InAlSb2 (space group Cm), (010) surface, 11.2 Å film by MACE-MPA-0 (machine-learned potential) => E_surf 0.18 J m⁻²